calcium lanthanum selenide CaLa5Se8 in I-4, No. 82 by r²SCAN+rVV10 → shear modulus μ 32 GPa, Young's modulus of elasticity 83 GPa
Ti4NH in I41md, No. 109 by DFT (r2SCAN) → shear modulus μ 78 GPa, Young's modulus of elasticity 201 GPa
Zr2AlN MAX phase by DFT-PBEsol → shear modulus μ 101 GPa, Young's modulus of elasticity 247 GPa
scandium vanadium oxide ScV2O6 in Cm, No. 8 by r²SCAN+U → shear modulus μ 36 GPa, Young's modulus of elasticity 100 GPa